DFT results

HfZrO4 (space group I-4m2) by HSE -> computed smallest direct gap 5.954 eV
PdSb3Ti2 (space group P-4m2) by r²SCAN -> density 7.730 g/cm³, mean distance to the nearest neighbour 2.823 Å, lattice constant a 3.846 Å, lattice constant c 8.242 Å, mean distance from the Ti site to its 9 nearest neighbours 2.896 Å
Ga3In2P3Se3 (space group Pmm2) by SCAN+rVV10 (remark: doubtful: it includes the strain energy of another functional's geometry) -> formation energy -0.5 eV per atom
NiSe2 (space group P-3m1), -1.2% biaxial strain in the (0001) plane by DFT-LDA -> density of states within about 0.2 eV of the Fermi level 0.508 states/eV per atom, mean Fermi velocity 4.974 10⁵ m/s
MoNi3 (space group Pm-3n) by EAM (force field) (remark: without LO-TO splitting) -> highest zone-center phonon 349 cm⁻¹
GeSi5 (space group P3m1) by PBEsol on HSE06 bands+SOC (remark: doubtful) -> electron mobility at 300 K (mean over directions) 1402 cm²/(V s), electron mobility at 300 K (in the basal plane) 1424 cm²/(V s), electron mobility at 300 K (along c) 1358 cm²/(V s), electron mobility at 300 K (in the strained plane, on average) 1424 cm²/(V s), electron mobility at 300 K (normal to the strained plane) 1358 cm²/(V s)
CSnYZr (space group P-3m1), on the lattice of ScZrSnC by r²SCAN -> resistivity from phonons at 300 K (along c) 285.9 μΩ cm
Ba2SrNa (space group F-43m), on the lattice of Ba2SrCa by GGA-PBEsol -> density of states within about 0.2 eV of the Fermi level 1.492 states/eV per atom, Drude plasma energy (mean over directions) 2.769 eV, resistivity times mean free path, ρλ (mean over directions) 20.19 10⁻¹⁶ Ω m²
MnPt4Ti2V (space group Cmmm) by HISS -> volume 15 Å³ per atom
Pb3SnSeS3 (space group Cm) by r2SCAN+rVV10 (remark: doubtful: the gap is so narrow that the bands may be inverted) -> electron effective mass 0.13 electron masses
AgLaPtAu (space group R3m) by GGA-PBEsol -> lowest optical phonon at the zone centre (negative if imaginary) 53.65 cm⁻¹, resistivity from phonons at 300 K (in the basal plane) 17.30 μΩ cm, resistivity from phonons at 300 K (along c) 52.84 μΩ cm, electron-phonon coupling constant λ 0.376, electrons' mean free path at 300 K 7.881 nm
InO8ScW2 (space group P-3m1) by PET-MAD-S 1.6 (machine-learned potential) -> elastic constant C44 15.30 GPa, Poisson's ratio (Hill average) 0.280, longitudinal speed of sound in a polycrystal 3.481 km/s, transverse speed of sound in a polycrystal 1.924 km/s, elastic Debye temperature 243.6 K